A Zn atom (bonded to 4 O; 3.39 Å from the defect) at interstitial H (charge +1; as a hydroxyl; nearest metals Ga at 2.3 Å, Zn at 2.6 Å, In at 2.6 Å, Zn at 3.1 Å and Zn at 3.4 Å) in amorphous InGaZnO4 of low density (5.24 g/cm³) was studied in DFT-r2SCAN (remark: such values missed their lab check; a learned potential made the glass), where its electric quadrupole interaction constant C_Q(⁶⁷Zn) equals 25.6 MHz and its η (EFG) equals 0.43.